hexagonal GaN, +1% biaxial strain in the (0001) plane by GFN1-xTB (tight binding) -> elastic strain energy 1.711 meV per atom, direction-averaged in-plane stress σ_ip (positive for tension) 2.091 GPa
monoclinic Li2MnO3, +0.8% uniaxial strain along [010] by CHGNet 0.3.0 (machine-learned potential) -> elastic strain energy 0.263 meV per atom, uniaxial stress (tension positive) 1.177 GPa